DFT results

compound, symmetry, functional, total magnetic moment per atom [Bohr magnetons per atom]
FeRh2Co, I-4m2, HSE06, 1.74